formula & system & functional & remark & A$_{iso}$(⁴⁷Ti) [MHz] \\
\hline
rutile titanium dioxide & gallium-vacancy pair (GaTi–VO), charge 0, spin 1/2, about C1 symmetry, nucleus: Ti with 6 O at 1.84 to 2.06 Å, 2.82 Å from the atom with the most spin & DD-PBE0 on HSE06 geometries & hardly checked against measurements for such a metal; the defect's images may have set the spin's place; much of the isotropic part may be the PAW potential's error; the orbital term is left out, and may be large & 4.36 \\